Within r2SCAN, Ti4AgGaC2 (P-6m2) (remark: the magnetic order is undecided) is found to have a net magnetization of 0.07 μB/atom.